First-principles data

* Al on Si's site near the interface of nitrided SiO2 on the polar faces of 4H-SiC, 5.8 Å from interface 1 into the 4H-SiC, Si-face (0001) 4H-SiC in contact with nitrided SiO2: r2SCAN (remark: one site in one model; the same calculation in HSE06 missed its lab check) ε(0/-1) − E_VBM, 4H-SiC 0.33 eV
* Ta(110) (clean surface), surface Ta atom (bonded to 2 H and 10 Ta, and to Si of the adsorbate; 0.1 Å above the adsorbate-free surface's top heavy atom) beside reacted SiH4 (split into SiH (on Ta) and 3 × H (on Ta)), adsorption density 0.81 nm⁻²: RPBE ΔSCF on r2SCAN+rVV10 geometries (remark: its lab check passed, but had no case like this; other products may be lower) Ta 4f7/2 binding energy (referenced to the Fermi level, calibrated to one measured line) 22.29 eV, Ta 4f7/2 core-level shift with respect to the substrate line 0.73 eV
* Si3H8* ⟶ SiH3SiHSiH3* + H* on a 8.9 nm⁻² Cl-precovered, Si-terminated IrSi(011) surface (b < a < c), lateral cell area: 1.57 nm²: RPBE//rev-vdW-DF2 (remark: the reactant is unbound in this method, so this means little) activation energy from the adsorbed reactant 1.96 eV
* WC (space group P-6m2), WC-type structure, under a constant hydrostatic tension of 2 GPa, in tension along [0001], other stresses relaxed, stress and strain counted from the hydrostatic state: r2SCAN effective elastic modulus of the slowest sound wave at tensile strain ε = 10% 191.6 GPa
* (101)-oriented α-cristobalite SiO2 with a single-silanol surface concentration of 4.9 × 10¹⁴ cm⁻², O atom (in C4H12NO3Si; bonded to O and Si) of the adsorbed product of the step O-SiMe2(NMe2)* + O3 → O-SiMe(NMe2)(OOOMe)* (earlier: SiMe2(NMe2)2 binds at O-H and loses NMe2 as HNMe2), adsorption density 0.61 nm⁻²: r2SCAN+rVV10 (remark: the product may have lower forms) r(O-O) 1.51 Å, O-Si bond distance 1.66 Å, height above the topmost non-hydrogen atom of the adsorbate-free surface 2.7 Å
* wurtzite Al0.67Sc0.33N co-doped with Mg (4.17% of cation sites) and Hf (4.17% of cation sites), zero stress, single Al28Sc16Hf2Mg2N48 SQS, homogeneous polarization switching via the nonpolar h-BN-like phase: r2SCAN (remark: not checked against measurements) ΔE between final and initial polarization states, E_final − E_initial, with dopants kept on their original sites 7.0 meV per formula unit, P_s along c (ΔP/2) 105.3 μC cm⁻²
* insertion reaction SiF4 + GeH2 → GeH2FSiF3 in the gas phase: transition-state theory with Eckart tunneling on PW6B95-D3(BJ)//ωB97X-D3(BJ) (remark: the same calculation in ωB97M-V missed its lab check on rates; may be far slower at low pressure) log10 of the high-pressure-limit rate constant (cm³ molecule⁻¹ s⁻¹) at 100 °C -18.5, log10 of the high-pressure-limit rate constant (cm³ molecule⁻¹ s⁻¹) at 200 °C -17.3, log10 of the high-pressure-limit rate constant (cm³ molecule⁻¹ s⁻¹) at 300 °C -16.5, log10 of the high-pressure-limit rate constant (cm³ molecule⁻¹ s⁻¹) at 400 °C -15.9
* reaction Rh(MeCp)(chd)* → Rh(cyclo[C(CH2)CHCHCHCH])(chd)* + H* on Rh(211) precovered with 7.3 CO per nm², 1.78 nm² cell, chd: 1,3-cyclohexadiene: harmonic transition-state theory on RPBE//rev-vdW-DF2 (remark: the barrier may be too high, as the path starts above the reactants' lowest state; may be too fast, as any rise to the separated fragments isn't counted; the reactant is unbound in this method, so this means little) lg(k_fwd/s⁻¹) at 200 °C 6.3, lg(k_fwd/s⁻¹) at 300 °C 7.3, lg(k_fwd/s⁻¹) at 400 °C 8.0
* reaction MoBr4(g) + Si3H8(g) → MoSi2(s) + SiBr4(g) + 4 H2(g): RPBE//rev-vdW-DF2 (remark: this method missed its lab check, putting depositions too far uphill) reaction energy (electronic) -3.19 eV, free energy change of the reaction at 200 °C, 1 bar of each gas -4.41 eV, free energy change of the reaction at 300 °C, 1 bar of each gas -4.62 eV, free energy change of the reaction at 400 °C, 1 bar of each gas -4.85 eV
* oxidation of the Si-Si bond in the Si(OH)3-Si(GeH3)3 cluster (a model for SiGe) by CH3C(O)OOH in aqueous medium, 3 additional explicit water molecules, 1 M etchant, stepwise oxidation: ωB97M-V/SMD//B3LYP-D4 (remark: this method missed its lab check) Gibbs free energy barrier at 25 °C (largest rise from the reactants or any preceding minimum) 71.5 kJ/mol, log10 k (Eyring, per bond, k in s⁻¹, 25 °C, 1 M etchant) 0.3, log10 k_Eyring (second order, per bond, k in L mol⁻¹ s⁻¹, dilute limit, 25 °C) 0.3
* gas-phase OA reaction Rh(hfac)(CO)2 + CH3CH2I ⟶ Rh(C2H5)(hfac)I(CO)2, hfac: hexafluoroacetylacetonate: PBE0-D3(BJ)//ωB97X-D3(BJ) (remark: the same calculation in ωB97M-V missed its lab check on transition metals' reaction enthalpies) molar reaction enthalpy Δ_rH at T = 298 K -7.1 kJ/mol
* Si(100)-(2×1), with one F on each dimer atom, etch step F(g) → F (on its neighbour Si), with the surface's Si-Si parted (the first reaction of F• near the Si-Si dimer bond of (*O)(*Si)(*SiF)SiF; O inserted in one of its back bonds), 1.18 nm² cell: HSE06-D3(BJ)//r2SCAN+rVV10 with a CCSD(T) cluster correction (remark: not checked against measurements; its electronic state is in doubt) reaction energy ΔE_r from the isolated reactants to the product -3.40 eV
* substitutional copper (Cu_Ga) near the interface in an amorphous Al2O3-on-InGa3Zn2O8 stack, both layers amorphous, 4-coordinated site (all O) in amorphous InGa3Zn2O8, 0.4 Å away from interface 1: TASK (remark: one site in one model; a metastable level in HSE06; the glass itself may hold the carrier) (0/-1) charge transition level above the VBM of amorphous InGa3Zn2O8 0.96 eV
* the aqueous equilibrium [Bi(C6H5N3)(H2O)7]³⁺ ⇌ [Bi(C6H5N3)(OH)(H2O)6]²⁺ + H⁺, ligand, in any protonation state: benzotriazole: r2SCAN-D4/SMD//B3LYP-D4 with 12 explicit outer waters (remark: the same calculation in ωB97M-V/SMD missed its lab check; the method's mean absolute error on like measurements is 2.6 log units) acid dissociation exponent at 25 °C -0.7
* Al(C2H5)3* → Al(C2H5)2* + C2H5* step on Al-terminated Al3Ta(110) already holding 2.9 N(CH3)2* per nm², lateral cell area: 1.4 nm²: optB88-vdW//rev-vdW-DF2 (remark: the same calculation in rev-vdW-DF2 missed its lab check on clean surfaces' barriers; the layer rearranges into a higher form than its reference, and a lower one may exist; it binds differently on the clean surface; the clean surface's value is doubtful) change in transition-state energy from the clean surface, with both energies relative to the gas 0.74 eV
* aqueous [Cr(C3H4N2)2(H2O)4]³⁺, octahedral, quartet, ligand bound by 2 ring N, protonated at ring N ×2; ligand, in any protonation state: pyrazole: ωB97M-V/SMD//B3LYP-D4 with no outer waters orbital energy of the HOMO -10.171 eV, LUMO energy level (E_LUMO, potentially a diffuse state) -0.341 eV, ΔG_solv (implicit solvent) -1700.6 kJ/mol, dipole moment about the center of mass 15.58 D